Calculated properties

r2SCAN predicts that orthorhombic Ti4BN2 [Cmcm] has a formation enthalpy of -1.41 eV/atom.
HSE06 predicts that cubic ordered Mg0.125Cd0.875Te [F-43m] has a bandgap calculated with spin–orbit coupling (SOC) of 1.46 eV.
r2SCAN predicts that the (10-13) surface plane of hexagonal Zr2V3Ru [P63/mmc] has a surface energy γ of 2.41 J m-2.
r2SCAN+rVV10 predicts that the (1 1 1) surface plane of monoclinic Pb7Sn8NbTe16 [Cm] has a surface energy γ of 0.38 J m-2.